According to r²SCAN, Y12Ni6Tl [Im-3] has a theoretical E_gap of 0.00 eV.